Within vdW-DF2, Sn3N4 (space group I-43d, no. 220) is found to have a mean electron mass of 0.15 m_e. Within DFT (LDA), ZrHfO4 (space group P-4m2, no. 115) (pressure: 3 GPa) is found to have a mean electron mass of 0.81 m_e. A two-dimensional crystal of SnGeHf2O6 (biaxial strain ε_∥ = +1.5%) was studied in DFT-r2SCAN, where its mean electron mass equals 1.07 m_e. Within DFT (LDA), Ga2Al2SiO8 (space group Cm) (+1.5% biaxial strain in the (001) plane) is found to have a mean electron mass of 0.36 m_e.